Computed values

We ran r2SCAN+rVV10 on a neutral Sc atom on Ga's site in GaN(0001̄):H (θ(H) = 3/4, in-plane cell area 1.05 nm²) and found that its mean Sc–host bond length d_avg at a site in the second atomic layer is 2.07 angstrom, its mean Sc-host bond length in the third subsurface layer is 2.07 angstrom and its mean distance from scandium in the sixth atomic layer to its bonded host neighbours is 2.06 angstrom.